Calculated properties

RPBE//r²SCAN+rVV10 run on pristine TiN(100), inhibitor layer of tris(dimethylamino)(methyl)silane (bound by SiMe(NMe2)3 → SiC7H20N3* + ½ H2), in-plane cell area 1.78 nm² (remark: r2SCAN+rVV10 missed its lab check on layers' densities and losses; its electronic state is in doubt; this layer may not form) finished: stepwise reaction energy per added molecule for a coverage increase from 0 to 0.6 molecules/nm² = 1.79 eV